Within DFT-r2SCAN, Ti5ZnPb2 (I4/mmm, #139) is found to have a density of 8.004 g/cm³, a mean distance to the nearest neighbour of 2.870 Å, a lattice constant a of 4.238 Å, a lattice constant c of 16.61 Å and a mean distance from the Pb site to its 12 nearest neighbours of 3.075 Å. Within rev-vdW-DF2, W2VS3Se3 (Cm) is found to have a density of 7.302 g/cm³, a mean distance to the nearest neighbour of 2.427 Å, a lattice constant a of 15.49 Å, a lattice constant b of 3.245 Å, a lattice constant c of 7.347 Å and a β of the conventional cell of 112.2 °. Within DFT-r2SCAN, AuMg5Ga4 (R-3m, #166) is found to have a density of 5.190 g/cm³, a mean distance to the nearest neighbour of 2.845 Å, a lattice constant a of 3.175 Å, a lattice constant c of 65.67 Å and a mean distance from the Mg site to its 12 nearest neighbours of 3.015 Å. MoFe7 (P-6m2, #187) was studied in DFT-PBEsol, where its density equals 9.549 g/cm³, its mean distance to the nearest neighbour equals 2.408 Å, its lattice constant a equals 4.979 Å, its lattice constant c equals 3.943 Å and its mean distance from the Fe site to its 12 nearest neighbours equals 2.462 Å.